DFT results

PBEsol gives the InAlPBi(11-20) surface (space group R3m) (6.5-Å-thick slab) (remark: doubtful: the gap is so narrow that the bands may be crossed or inverted) a calculated E_gap of 0.09 eV. PBE predicts that the CSi4(010) surface (space group C2/m) (3.5-Å-thick slab) (remark: doubtful: it includes the strain energy of another functional's geometry) has a specific surface energy of 0.84 J/m2. PET-OMat-S (machine-learned potential) gives YAl2N3 (space group Pmmm) an atomic volume of 10.9 Å³/atom. r²SCAN+rVV10 gives the rock-salt AgCl(001) surface (10.9-Å-thick slab) an electron affinity of 4.21 eV. In the lab, AgCl (Fm-3m) shows an electron affinity of 3 eV.